Calculated properties

Ge2PtS2Te2, neutral Pt vacancy in a sheet, 35-atom cell / HISS / calculated widest gap near the Fermi level 1.082 eV / calculated gap between filled and empty levels 1.082 eV
Zr3N2S (P63/mmc), C substituting for S, 1 in 6 / DFT (r2SCAN) / lattice constant a 3.303 Å / lattice constant c 17.33 Å / mean distance from the doped site to its 6 nearest neighbours 2.423 Å / change in volume per atom -1.255 %
CsClF6 (R-3) / DFT (r2SCAN) (remark: doubtful) / electron effective mass 3.20 m_e
wolframite-type MgWO4 (P2/c), P substituting for O (next to 1 W), 1 in 16 / hybrid DFT (HSE06) (remark: doubtful) / largest spin moment on one atom 0.407 μB
CsZnAs (P-6m2) / DFT (r2SCAN) / electron effective mass 0.09 m_e
BeZnSnGeP4 (I-4) / HSE12s / hole mass (harmonic mean over directions) 0.242 m_e / energy of mixing from Be2SnGeP4 and Zn2SnGeP4 in the I-4 structure 22.33 meV/atom
RbK2SbBr6 (R3), Cl substitutional on Br (ClBr) (site 2 of 2), substitution level 1/18 / DFT (r2SCAN) / calculated widest gap near the Fermi level 3.452 eV / calculated gap between filled and empty levels 3.452 eV
Bi3InSb2Te9, neutral Te vacancy (VTe) (site 7 of 9) in a sheet, pure-element reservoirs, 30-atom supercell / r2SCAN+rVV10 (remark: doubtful: it includes the strain energy of another functional's geometry) / formation energy 1.5 eV
YSc3Al2N6 (C2/m), neutral Al on the Sc site (AlSc) (site 2 of 2), pure-element reservoirs, 36-atom supercell / DFT (PBEsol) (remark: doubtful: the cell isn't fully relaxed) / formation energy 2.0 eV
Cr5Fe3 (Cmmm) / DFT (PBEsol) / formation energy 0.0 eV/atom
ScAs (P63/mmc), Ti substitutional on Sc (TiSc), substitution level 1/16 / SG4 / substitution energy 0.9 eV
Ti3NiS6 (P-31c), Sn substitutional on Ni (SnNi), substitution level 1/4 / optPBE-vdW / density of states within about 0.4 eV of the Fermi level 0.478 states/eV per atom
RhIn2S4 (Imma), P substitutional on S (PS) (next to 3 In and 1 Rh), substitution level 1/16 / DFT (r2SCAN) / substitution energy 1.0 eV
Mg5Pd4In4(101) surface (I4/m), film 9.9 angstroms in thickness / vdW-DF2 / density of states within about 0.2 eV of the Fermi level 0.395 states/eV per atom
Y2Pd6Sb3 (P-62m) / DFT (PBEsol) / bulk modulus 111 GPa
Cs2UI6 (P-3m1) / DFT (PBEsol) / lattice constant a 8.253 Å / lattice constant c 6.804 Å / density 5.235 g/cm³ / mean distance to the nearest neighbour 3.207 Å / shortest distance between two atoms 2.970 Å